compound  symmetry  system  functional  remark  result
MgTiF6  C2/m  -  r2SCAN  -  mean electronic dielectric constant ε∞ 2.190; mean long-wavelength refractive index 1.480
BaZnO₂  P3₁21  -  PBEsol  -  mean electronic dielectric constant ε∞ 4.267; mean long-wavelength refractive index 2.066; signed birefringence (nε − nω) 0.010
tetragonal SiS2  I-42d  -  r2SCAN  -  mean electronic dielectric constant ε∞ 4.848; mean long-wavelength refractive index 2.202; signed birefringence (nε − nω) 0.024
ordered CsAuTe₀.₅Se₂.₅  C2  -  PBEsol  doubtful  mean electronic dielectric constant ε∞ 9.208; mean long-wavelength refractive index 3.034
MgTiIrGa  F4̄3m  -  PBEsol  doubtful  mean electronic dielectric constant ε∞ 21.52; mean long-wavelength refractive index 4.639
In3AlP3As  Amm2  +2.4% biaxial strain in the (010) plane, other dimensions held  r2SCAN+D3(BJ)-ATM  doubtful  mean electronic dielectric constant ε∞ 9.705; mean long-wavelength refractive index 3.115
ordered K₀.₅Na₀.₅GeH₃  Pm  -  BLYP  -  mean electronic dielectric constant ε∞ 3.765; mean long-wavelength refractive index 1.940
Rb₂NbSeBr₃Cl₂  Fmm2  -  r2SCAN  -  mean electronic dielectric constant ε∞ 3.626; mean long-wavelength refractive index 1.904